Calculated properties

DFT-PBEsol run on Si2CGe in R3m finished: cell length a = 3.508 Å, c = 17.68 Å, theoretical density = 3.724 g/cm³, mean nearest-neighbour distance = 2.041 Å, minimum atomic pair distance r_min = 1.897 Å